{"compound": "U2O2Te", "space_group": "I4/mmm", "method": "DFT-r2SCAN", "E_f [eV per atom]": -2.69}
{"compound": "ScPd2Sn2", "space_group": "Pmmn", "method": "r2SCAN+rVV10", "E_f [eV per atom]": -0.73}
{"compound": "Sr7MgAl12O24Se2", "space_group": "R3m", "method": "DFT-r2SCAN", "E_f [eV per atom]": -3.20}
{"compound": "GdRh3B2", "space_group": "P6/mmm", "method": "r2SCAN+rVV10", "E_f [eV per atom]": -0.75}